Calculated properties

Compound	Space group	System	Functional	Remark	Substitution energy [eV]
GeBiSbSe₄	-	tin substituting for antimony (SnSb) in a sheet, sublattice concentration 1/4	SevenNet-l3i5 (machine-learned potential)	-	-0.4
TiVSi4	C2	Mn substituting for Ti, 1 in 6	PET-OMat-S (machine-learned potential)	-	1.7
3C-SiC	-	antimony substituting for silicon (SbSi), sublattice concentration 1/16	SevenNet-l3i5 (machine-learned potential)	-	3.1
Ge3Si5	Pmm2	Sn substituting for Ge (site 1 of 3), 1 in 12	DFT-PBEsol	doubtful	0.4
rhombohedral CdSnPSb	R3m, #160	selenium substituting for phosphorus (SeP), sublattice concentration 1/7	DFT (LDA)	doubtful: it includes the strain energy of another functional's geometry	-0.9
Bi₂Te₃	-	sulfur substituting for tellurium (STe) (6-fold site) in a sheet, sublattice concentration 1/21	DFT-PBE	-	-0.1
trigonal ordered GaTe₀.₂₅Se₀.₇₅	P3m1, #156	mercury substituting for gallium (HgGa) (site 2 of 4), sublattice concentration 1/16	SevenNet-0+D3(BJ) (machine-learned potential)	-	1.1
TaWGe2Si2	Amm2	Al substituting for Ge (next to 5 Si, 2 Ta and 3 W), 1 in 12	DFT-PBEsol	-	0.0
tetragonal Ru₈CuAl₇	I4/mmm, #139	zinc substituting for aluminum (ZnAl) (site 2 of 3), sublattice concentration 1/14	DFT-PBEsol	-	1.7
GeSi4	Cm	P substituting for Si (site 1 of 8), 1 in 24	DFT-PBEsol	doubtful: it includes the strain energy of another functional's geometry	0.3
rhombohedral MgInAlO₄	R3m, #160	lead substituting for aluminum (PbAl), sublattice concentration 1/4	PET-OMat-S+D3(BJ) (machine-learned potential)	-	6.8
InSbTe3	-	As substituting for Te (next to 3 In and 3 Sb) in a sheet, 1 in 12	DFT-r2SCAN	doubtful: it includes the strain energy of another functional's geometry	0.9